DFT results

* La2GeP [Cmcm]: r2SCAN+rVV10 partial DOS of La 5d states at EF per eV and La atom 0.60, partial DOS of La 4f states at EF per eV and La atom 0.040, partial DOS of Ge 4s states at EF per eV and Ge atom 0.008, partial DOS of Ge 4p states at EF per eV and Ge atom 0.17, partial DOS of P 3p states at EF per eV and P atom 0.043
* monoclinic LaAuSn₂ [P2₁/m, no. 11]: r2SCAN meta-GGA partial DOS of La 5d states at EF per eV and La atom 0.30, partial DOS of La 4f states at EF per eV and La atom 0.051, partial DOS of Au 5d states at EF per eV and Au atom 0.044, partial DOS of Sn 5s states at EF per eV and Sn atom 0.029, partial DOS of Sn 5p states at EF per eV and Sn atom 0.12